Simulation summary

The etch step (*O)2Si(OH)2 + H2O(g) + H2O(g) → (*O)Si(OH)3 + *OH + H2O(g) (H2O breaking the Si-O back bond, with a second H2O as the proton's relay) on amorphous SiO2 with 4.1 OH per nm² (at a site where one Si atom starts bonded to O at 1.60, O at 1.63, O at 1.64, O at 1.64 Å, 1.45 nm² cell) was studied in r2SCAN+rVV10 (remark: one patch of a glass that a learned potential made; one site of one small amorphous model; the surface is metastable, as it has a lower form), where its change in zero-point energy from the separated reactants to the separated products equals 0.06 eV.
An N atom (in C8H21N2Si; bonded to H, C and Si; donating an H bond to O) of reacted SiH2(NHtBu)2 (split into C8H21N2Si (on O) and H (on Mo)) on Mo(110), with half a layer of O in threefold hollows (2×1) (coverage 0.55 per nm²) was studied in r2SCAN+rVV10 (remark: other products may be lower), where its nitrogen–hydrogen bond length equals 1.02 Å, its nitrogen–carbon bond length equals 1.51 Å, its nitrogen–silicon bond length equals 1.75 Å, its H···O distance of the donated hydrogen bond equals 2.20 Å and its height relative to the topmost heavy atom of the surface before adsorption equals 1.6 Å.
The N adatom on the (111) surface of cubic Ir [Fm$\bar{3}$m] (unreconstructed vicinal (332), close-packed B-type steps (triangular microfacet), terrace width 12.5 Å, one N per 8.1 Å of step length, N at a step site bound to 2 step-edge Ir) was studied in RPBE on rescaled PBEsol geometries (remark: not checked against measurements), where its ΔE vs. lowest-energy terrace site equals -0.44 eV.
Within r2SCAN on HSE06 geometries, the Sr-vacancy pair ($\mathrm{Sr_{Hf}}$–$\mathrm{V_{O}}$) in ordered Hf$_{0.5}$Zr$_{0.5}$O$_2$ [Pc] (polar orthorhombic phase, Hf and Zr in alternate (001) planes, charge -1, spin 1/2, on the O site with 2 Hf and 1 Zr at a mean 2.11 Å, about C1 symmetry, nucleus: O with 2 Hf at 2.04 to 2.26 Å and 2 Zr at 2.15 to 2.27 Å, 5.48 Å from the atom with the most spin) (remark: in a test radical the isotropic part was over 25% off the all-electron value) is found to have an isotropic ¹⁷O HFCC of -9.78 MHz and a ¹⁷O anisotropic hfi parameter (A∥ − a)/2 of -1.52 MHz.